Relaxed structures from a DFT study of S on Au's site at the 1/2⟨110⟩ 60° dislocation in Au (Fm-3m)

They can include metastable forms and reference structures, such as a clean host or a free molecule. Learned potentials proposed many of the starting structures, and made any amorphous part.

The defect in the dipole's cell (Au629S), relaxed in PBEsol with the first 423 atoms held:
630
Lattice="43.9403 0 -0.7218 1.2405 28.2963 0.7132 0 0 8.6613" pbc="T T T"
Au 20.598 1.246 -0.286
Au 27.482 3.318 -0.309
Au 22.343 3.484 -0.265
Au 42.462 10.467 -0.264
Au 44.093 12.923 -0.321
Au 37.706 3.279 -0.156
Au 29.203 5.614 -0.243
Au 34.266 5.583 -0.192
Au 24.117 5.735 -0.234
Au 30.933 7.942 -0.177
Au 25.957 8.037 -0.189
Au 40.888 8.031 -0.162
Au 41.219 1.049 -0.068
Au 39.33 5.637 -0.109
Au 35.922 7.942 -0.146
Au 42.842 3.41 -0.025
Au 21.354 15.452 0.074
Au 19.93 20.302 0.224
Au 3.418 10.666 0.269
Au 1.867 8.208 0.388
Au 1.799 15.387 0.369
Au 20.11 27.293 0.397
Au 0.494 5.775 0.713
Au 44.384 24.811 0.692
Au 2.457 1.239 0.805
Au 4.097 3.591 0.917
Au 23.183 1.144 1.118
Au 7.662 1.351 1.085
Au 18.012 1.334 1.193
Au 12.848 1.4 1.218
Au 35.143 3.259 1.212
Au 24.919 3.391 1.15
Au 19.751 3.582 1.217
Au 31.735 5.588 1.218
Au 26.666 5.664 1.198
Au 21.545 5.822 1.233
Au 5.761 5.899 1.224
Au 43.357 8.107 1.224
Au 40.011 10.398 1.245
Au 41.647 12.837 1.196
Au 43.294 15.285 1.17
Au 38.634 0.983 1.28
Au 9.334 3.659 1.262
Au 14.542 3.7 1.284
Au 36.798 5.597 1.295
Au 16.305 5.97 1.303
Au 33.429 7.931 1.283
Au 28.44 7.978 1.257
Au 38.409 7.977 1.301
Au 23.492 8.119 1.263
Au 18.646 8.322 1.307
Au 25.274 10.454 1.323
Au 43.805 1.14 1.448
Au 40.27 3.332 1.357
Au 41.872 5.698 1.374
Au 11.007 5.981 1.366
Au 9.122 8.33 1.445
Au 13.89 8.419 1.369
Au 20.42 10.669 1.357
Au 15.572 10.831 1.417
Au 22.11 13.006 1.426
Au 10.721 10.801 1.496
Au 12.356 13.234 1.533
Au 17.24 13.196 1.471
Au 18.917 15.545 1.533
Au 4.005 22.616 1.545
Au 2.067 27.171 1.468
Au 5.866 10.718 1.619
Au 7.485 13.149 1.627
Au 9.132 15.587 1.625
Au 14.023 15.634 1.564
Au 20.619 17.889 1.6
Au 10.79 18.008 1.618
Au 15.715 18.008 1.606
Au 7.477 20.34 1.625
Au 12.456 20.394 1.639
Au 9.081 22.722 1.625
Au 5.604 24.982 1.56
Au 7.237 27.334 1.633
Au 4.296 8.295 1.67
Au 4.246 15.476 1.737
Au 5.88 17.917 1.686
Au 2.531 20.204 1.712
Au 17.445 20.357 1.665
Au 14.144 22.739 1.703
Au 19.211 22.674 1.725
Au 10.732 25.063 1.705
Au 0.971 10.565 1.813
Au 2.598 13.026 1.765
Au 0.98 17.745 1.847
Au 20.953 24.951 1.775
Au 15.841 25.058 1.786
Au 22.688 27.201 1.808
Au 12.407 27.382 1.825
Au 17.54 27.356 1.858
Au 43.414 27.073 2.108
Au 1.488 3.501 2.22
Au 3.093 5.848 2.314
Au 5.052 1.319 2.366
Au 20.598 1.246 2.601
Au 10.262 1.38 2.627
Au 27.482 3.318 2.578
Au 22.343 3.484 2.622
Au 6.723 3.623 2.591
Au 29.203 5.614 2.644
Au 42.462 10.467 2.623
Au 44.093 12.923 2.566
Au 44.024 20.101 2.555
Au 15.429 1.388 2.66
Au 37.706 3.279 2.731
Au 11.938 3.695 2.737
Au 17.148 3.66 2.698
Au 34.266 5.583 2.695
Au 24.117 5.735 2.653
Au 18.942 5.908 2.709
Au 30.933 7.942 2.711
Au 35.922 7.942 2.741
Au 25.957 8.037 2.698
Au 40.888 8.031 2.725
Au 21.054 8.219 2.725
Au 41.219 1.049 2.819
Au 39.33 5.637 2.779
Au 8.383 5.939 2.796
Au 13.651 5.997 2.784
Au 11.514 8.386 2.846
Au 16.263 8.397 2.781
Au 22.843 10.556 2.78
Au 17.998 10.77 2.828
Au 42.842 3.41 2.863
Au 13.146 10.839 2.897
Au 19.678 13.114 2.891
Au 14.798 13.238 2.943
Au 1.439 22.538 2.922
Au 3.031 24.902 2.941
Au 6.713 8.3 2.967
Au 8.297 10.752 2.992
Au 9.92 13.196 3.019
Au 21.354 15.452 2.961
Au 11.576 15.624 3.033
Au 16.472 15.608 2.99
Au 18.173 17.963 3.049
Au 6.548 22.679 3.028
Au 4.653 27.264 2.984
Au 5.044 13.1 3.134
Au 6.69 15.538 3.118
Au 8.333 17.971 3.086
Au 13.252 18.023 3.052
Au 4.998 20.283 3.091
Au 19.93 20.302 3.111
Au 9.963 20.378 3.069
Au 14.952 20.387 3.098
Au 11.613 22.74 3.112
Au 8.168 25.039 3.072
Au 3.418 10.666 3.156
Au 3.428 17.845 3.199
Au 16.676 22.719 3.165
Au 18.393 25.019 3.232
Au 13.289 25.069 3.204
Au 9.827 27.364 3.191
Au 1.867 8.208 3.275
Au 1.799 15.387 3.256
Au 20.11 27.293 3.284
Au 14.975 27.384 3.3
Au 0.494 5.775 3.6
Au 44.384 24.811 3.579
Au 2.457 1.239 3.692
Au 4.097 3.591 3.804
Au 23.183 1.144 4.005
Au 7.662 1.351 3.972
Au 24.919 3.391 4.037
Au 18.012 1.334 4.08
Au 12.848 1.4 4.105
Au 35.143 3.259 4.099
Au 19.751 3.582 4.104
Au 9.334 3.659 4.149
Au 31.735 5.588 4.105
Au 26.666 5.664 4.085
Au 21.545 5.822 4.12
Au 5.761 5.899 4.111
Au 28.44 7.978 4.144
Au 43.357 8.107 4.111
Au 40.011 10.398 4.132
Au 41.647 12.837 4.083
Au 43.294 15.285 4.057
Au 38.634 0.983 4.167
Au 40.27 3.332 4.244
Au 14.542 3.7 4.171
Au 36.798 5.597 4.182
Au 16.305 5.97 4.191
Au 33.429 7.931 4.17
Au 38.409 7.977 4.188
Au 23.492 8.119 4.15
Au 18.646 8.322 4.194
Au 25.274 10.454 4.21
Au 20.42 10.669 4.245
Au 43.805 1.14 4.335
Au 41.872 5.698 4.261
Au 11.007 5.981 4.253
Au 9.122 8.33 4.332
Au 13.89 8.419 4.257
Au 15.572 10.831 4.304
Au 22.11 13.006 4.313
Au 10.721 10.801 4.383
Au 12.356 13.234 4.42
Au 17.24 13.196 4.358
Au 18.917 15.545 4.42
Au 4.005 22.616 4.433
Au 5.604 24.982 4.447
Au 2.067 27.171 4.355
Au 5.866 10.718 4.506
Au 7.485 13.149 4.514
Au 9.132 15.587 4.512
Au 14.023 15.634 4.451
Au 20.619 17.889 4.487
Au 10.79 18.008 4.505
Au 15.715 18.008 4.493
Au 7.477 20.34 4.512
Au 12.456 20.394 4.526
Au 9.081 22.722 4.512
Au 7.237 27.334 4.52
Au 4.296 8.295 4.557
Au 4.246 15.476 4.624
Au 5.88 17.917 4.573
Au 2.531 20.204 4.599
Au 17.445 20.357 4.552
Au 14.144 22.739 4.59
Au 19.211 22.674 4.612
Au 10.732 25.063 4.592
Au 0.971 10.565 4.7
Au 2.598 13.026 4.652
Au 0.98 17.745 4.734
Au 20.953 24.951 4.662
Au 15.841 25.058 4.673
Au 22.688 27.201 4.695
Au 12.407 27.382 4.712
Au 17.54 27.356 4.746
Au 43.414 27.073 4.996
Au 1.488 3.501 5.107
Au 3.093 5.848 5.201
Au 5.052 1.319 5.253
Au 44.024 20.101 5.442
Au 20.598 1.246 5.488
Au 10.262 1.38 5.514
Au 15.429 1.388 5.547
Au 27.482 3.318 5.465
Au 22.343 3.484 5.51
Au 6.723 3.623 5.478
Au 29.203 5.614 5.531
Au 24.117 5.735 5.54
Au 42.462 10.467 5.51
Au 44.093 12.923 5.453
Au 37.706 3.279 5.618
Au 11.938 3.695 5.624
Au 17.148 3.66 5.586
Au 34.266 5.583 5.582
Au 18.942 5.908 5.596
Au 30.933 7.942 5.598
Au 35.922 7.942 5.628
Au 25.957 8.037 5.586
Au 40.888 8.031 5.612
Au 21.054 8.219 5.612
Au 41.219 1.049 5.706
Au 39.33 5.637 5.666
Au 8.383 5.94 5.683
Au 13.651 5.997 5.671
Au 11.514 8.386 5.733
Au 16.263 8.397 5.668
Au 22.843 10.556 5.667
Au 17.998 10.77 5.715
Au 42.842 3.41 5.75
Au 13.145 10.839 5.784
Au 19.678 13.114 5.778
Au 14.798 13.238 5.83
Au 21.354 15.452 5.848
Au 1.439 22.538 5.809
Au 3.031 24.902 5.828
Au 6.713 8.3 5.855
Au 8.297 10.752 5.879
Au 9.92 13.196 5.906
Au 11.576 15.624 5.92
Au 16.472 15.608 5.877
Au 13.252 18.023 5.939
Au 18.173 17.963 5.936
Au 6.548 22.679 5.916
Au 4.653 27.264 5.871
Au 3.418 10.666 6.043
Au 5.044 13.1 6.021
Au 6.69 15.538 6.005
Au 8.333 17.971 5.973
Au 4.998 20.283 5.978
Au 19.93 20.302 5.998
Au 9.963 20.378 5.956
Au 14.952 20.387 5.985
Au 11.613 22.74 5.999
Au 8.168 25.039 5.959
Au 1.799 15.387 6.143
Au 3.428 17.845 6.086
Au 16.676 22.719 6.052
Au 18.393 25.019 6.119
Au 13.289 25.069 6.091
Au 9.827 27.364 6.078
Au 1.867 8.208 6.162
Au 20.11 27.293 6.171
Au 14.975 27.384 6.187
Au 0.494 5.775 6.487
Au 44.384 24.811 6.466
Au 2.457 1.239 6.579
Au 4.097 3.591 6.692
Au 23.183 1.144 6.893
Au 7.662 1.351 6.859
Au 24.919 3.391 6.925
Au 43.294 15.285 6.944
Au 18.012 1.334 6.968
Au 12.848 1.4 6.992
Au 35.143 3.259 6.987
Au 19.751 3.582 6.991
Au 9.334 3.659 7.037
Au 31.735 5.588 6.992
Au 26.666 5.664 6.973
Au 21.545 5.822 7.007
Au 5.761 5.899 6.998
Au 28.44 7.978 7.031
Au 23.492 8.119 7.038
Au 43.357 8.107 6.999
Au 40.011 10.398 7.019
Au 41.647 12.837 6.971
Au 38.634 0.983 7.053
Au 40.27 3.332 7.131
Au 14.542 3.7 7.058
Au 36.798 5.597 7.069
Au 41.872 5.698 7.149
Au 11.007 5.981 7.14
Au 16.305 5.97 7.078
Au 33.429 7.931 7.057
Au 38.409 7.977 7.075
Au 18.646 8.322 7.081
Au 13.89 8.419 7.144
Au 25.274 10.454 7.098
Au 20.42 10.669 7.131
Au 43.805 1.14 7.223
Au 9.122 8.33 7.219
Au 15.572 10.831 7.191
Au 22.11 13.006 7.2
Au 17.24 13.196 7.245
Au 2.067 27.171 7.242
Au 10.721 10.801 7.27
Au 12.356 13.234 7.307
Au 18.917 15.545 7.307
Au 14.023 15.634 7.338
Au 4.005 22.616 7.32
Au 5.604 24.982 7.334
Au 4.296 8.295 7.444
Au 5.866 10.718 7.393
Au 7.485 13.149 7.402
Au 9.132 15.587 7.399
Au 20.619 17.889 7.374
Au 10.79 18.008 7.392
Au 15.715 18.008 7.38
Au 7.477 20.34 7.399
Au 12.456 20.394 7.413
Au 17.445 20.357 7.439
Au 9.081 22.722 7.399
Au 7.237 27.334 7.407
Au 2.598 13.026 7.539
Au 4.246 15.476 7.511
Au 5.88 17.917 7.461
Au 2.531 20.204 7.486
Au 14.144 22.739 7.477
Au 19.211 22.674 7.499
Au 20.953 24.951 7.549
Au 10.732 25.063 7.479
Au 0.971 10.565 7.586
Au 0.98 17.745 7.621
Au 15.841 25.058 7.56
Au 22.688 27.201 7.582
Au 12.407 27.382 7.599
Au 17.54 27.356 7.633
Au 43.414 27.073 7.883
Au 1.488 3.502 7.994
Au 5.052 1.319 8.14
Au 3.093 5.848 8.088
Au 44.024 20.101 8.33
Au 10.262 1.38 8.401
Au 15.429 1.388 8.434
Au 6.723 3.623 8.365
Au 11.938 3.695 8.511
Au 17.148 3.66 8.472
Au 18.942 5.908 8.483
Au 21.054 8.219 8.499
Au 8.383 5.939 8.569
Au 13.651 5.997 8.558
Au 11.514 8.386 8.62
Au 16.263 8.397 8.555
Au 22.843 10.556 8.554
Au 17.998 10.77 8.602
Au 6.713 8.3 8.741
Au 13.146 10.839 8.671
Au 19.678 13.114 8.665
Au 14.798 13.238 8.717
Au 1.439 22.538 8.695
Au 3.031 24.902 8.715
Au 8.297 10.752 8.766
Au 9.92 13.196 8.793
Au 11.576 15.624 8.807
Au 16.472 15.608 8.764
Au 13.252 18.023 8.826
Au 18.173 17.963 8.823
Au 9.963 20.378 8.843
Au 6.548 22.679 8.802
Au 8.168 25.039 8.846
Au 4.653 27.264 8.757
Au 5.044 13.1 8.908
Au 6.69 15.538 8.892
Au 8.333 17.971 8.86
Au 4.998 20.283 8.865
Au 14.952 20.387 8.872
Au 11.613 22.74 8.886
Au 16.676 22.719 8.939
Au 3.428 17.845 8.973
Au 18.393 25.019 9.006
Au 13.289 25.069 8.977
Au 9.827 27.364 8.965
Au 14.975 27.384 9.074
Au 30.9 0.936 -0.376
Au 25.763 1.05 -0.359
Au 36.041 0.956 -0.273
Au 32.587 3.253 -0.282
Au 37.558 10.346 -0.157
Au 39.203 12.777 -0.186
Au 40.849 15.214 -0.201
Au 42.472 17.647 -0.219
Au 32.636 10.303 -0.128
Au 27.719 10.377 -0.125
Au 29.42 12.731 -0.063
Au 34.316 12.696 -0.104
Au 35.977 15.117 -0.09
Au 37.594 17.564 -0.066
Au 24.54 12.896 -0.036
Au 31.096 15.099 -0.018
Au 26.218 15.233 0.036
Au 32.748 17.487 0.018
Au 39.182 20.013 -0.036
Au 27.91 17.573 0.094
Au 23.057 17.788 0.145
Au 29.68 19.924 0.117
Au 34.369 19.916 0.071
Au 37.527 22.383 0.144
Au 24.851 20.121 0.198
Au 26.87 22.432 0.226
Au 32.121 22.372 0.217
Au 33.927 24.601 0.176
Au 28.692 24.684 0.24
Au 21.749 22.601 0.271
Au 39.157 24.703 0.337
Au 23.518 24.86 0.306
Au 30.436 26.946 0.262
Au 35.6 26.934 0.299
Au 25.268 27.102 0.327
Au 40.819 27.003 0.546
Au 42.774 22.469 0.578
Au 33.464 0.936 1.097
Au 28.336 0.978 1.066
Au 30.037 3.27 1.138
Au 30.174 10.325 1.318
Au 35.101 10.308 1.306
Au 36.761 12.729 1.306
Au 38.41 15.168 1.303
Au 40.024 17.598 1.314
Au 41.594 20.021 1.272
Au 31.866 12.695 1.362
Au 26.976 12.797 1.394
Au 33.54 15.074 1.399
Au 35.173 17.508 1.431
Au 28.655 15.145 1.457
Au 23.786 15.343 1.5
Au 30.335 17.501 1.501
Au 36.756 19.986 1.472
Au 34.871 22.333 1.548
Au 25.487 17.679 1.567
Au 32.014 19.872 1.564
Au 27.272 20.02 1.615
Au 29.498 22.346 1.626
Au 31.303 24.629 1.649
Au 22.404 20.218 1.661
Au 40.12 22.417 1.702
Au 24.305 22.515 1.696
Au 36.534 24.657 1.669
Au 26.101 24.766 1.715
Au 33.021 26.911 1.705
Au 27.854 27.009 1.735
Au 38.202 26.969 1.839
Au 41.772 24.729 1.986
Au 30.899 0.937 2.512
Au 25.764 1.05 2.527
Au 36.041 0.953 2.614
Au 32.587 3.253 2.605
Au 37.559 10.344 2.73
Au 39.203 12.778 2.701
Au 40.848 15.215 2.686
Au 42.472 17.647 2.667
Au 32.635 10.304 2.76
Au 27.718 10.374 2.762
Au 29.418 12.727 2.824
Au 34.319 12.681 2.781
Au 35.977 15.121 2.798
Au 37.595 17.565 2.825
Au 39.163 20.016 2.848
Au 24.54 12.895 2.852
Au 31.094 15.091 2.874
Au 26.218 15.232 2.923
Au 32.76 17.467 2.916
Au 27.911 17.571 2.984
Au 23.06 17.789 3.033
Au 29.65 19.937 3.031
Au 34.387 19.937 2.966
Au 32.213 22.32 3.038
Au 37.498 22.377 3.02
Au 24.858 20.123 3.089
Au 26.892 22.428 3.107
Au 33.93 24.614 3.074
Au 28.698 24.67 3.12
Au 30.439 26.936 3.149
Au 21.751 22.602 3.159
Au 39.149 24.697 3.222
Au 23.521 24.861 3.192
Au 35.601 26.932 3.185
Au 25.269 27.103 3.213
Au 40.816 27 3.432
Au 42.775 22.468 3.464
Au 28.336 0.978 3.95
Au 33.462 0.936 3.983
Au 30.037 3.272 4.026
Au 30.173 10.325 4.206
Au 35.1 10.308 4.197
Au 36.761 12.726 4.19
Au 38.41 15.167 4.191
Au 40.026 17.598 4.2
Au 41.592 20.02 4.151
Au 31.866 12.691 4.251
Au 26.976 12.798 4.281
Au 28.655 15.146 4.343
Au 33.541 15.069 4.276
Au 35.173 17.512 4.322
Au 23.787 15.344 4.387
Au 30.332 17.506 4.404
Au 32.015 19.874 4.433
Au 36.765 19.987 4.378
Au 25.49 17.682 4.456
Au 27.284 20.024 4.513
Au 22.404 20.218 4.546
Au 29.498 22.344 4.524
Au 34.874 22.334 4.452
Au 31.302 24.626 4.522
Au 40.13 22.419 4.585
Au 24.306 22.516 4.58
Au 36.535 24.656 4.555
Au 26.101 24.768 4.598
Au 33.02 26.907 4.595
Au 27.853 27.011 4.619
Au 38.202 26.967 4.726
Au 41.778 24.731 4.872
Au 30.901 0.935 5.398
Au 25.763 1.051 5.415
Au 36.04 0.955 5.5
Au 32.587 3.253 5.492
Au 32.636 10.302 5.648
Au 37.558 10.345 5.617
Au 27.718 10.376 5.649
Au 39.203 12.777 5.587
Au 40.849 15.214 5.573
Au 42.473 17.647 5.554
Au 29.418 12.731 5.711
Au 34.316 12.693 5.67
Au 24.541 12.896 5.738
Au 35.976 15.114 5.683
Au 37.595 17.562 5.714
Au 39.185 20.011 5.735
Au 31.094 15.095 5.762
Au 26.219 15.236 5.809
Au 32.749 17.472 5.809
Au 27.912 17.578 5.876
Au 23.057 17.789 5.918
Au 34.372 19.915 5.851
Au 32.143 22.363 5.867
Au 37.538 22.382 5.895
Au 29.702 19.928 5.953
Au 24.854 20.122 5.972
Au 26.87 22.434 5.989
Au 21.75 22.601 6.045
Au 33.925 24.599 5.971
Au 28.692 24.685 5.999
Au 30.434 26.947 6.037
Au 39.163 24.703 6.108
Au 23.519 24.861 6.079
Au 35.597 26.934 6.07
Au 25.268 27.103 6.101
Au 40.821 27.003 6.319
Au 42.776 22.468 6.354
Au 28.333 0.981 6.839
Au 33.462 0.934 6.871
Au 30.038 3.269 6.913
Au 41.598 20.02 7.043
Au 30.174 10.325 7.092
Au 35.099 10.313 7.083
Au 31.867 12.695 7.138
Au 36.762 12.728 7.079
Au 38.411 15.164 7.077
Au 40.027 17.597 7.088
Au 26.974 12.795 7.167
Au 28.651 15.141 7.232
Au 33.538 15.084 7.17
Au 35.168 17.507 7.205
Au 23.787 15.344 7.274
Au 30.344 17.522 7.285
Au 25.486 17.681 7.342
Au 36.778 19.989 7.253
Au 34.994 22.351 7.329
Au 27.275 20.029 7.391
Au 22.402 20.218 7.433
S 32.234 20.389 7.359
Au 29.435 22.374 7.408
Au 31.284 24.624 7.413
Au 36.563 24.681 7.444
Au 40.126 22.418 7.475
Au 24.301 22.516 7.468
Au 26.098 24.768 7.488
Au 33.015 26.906 7.48
Au 27.852 27.01 7.507
Au 38.211 26.976 7.612
Au 41.776 24.731 7.76
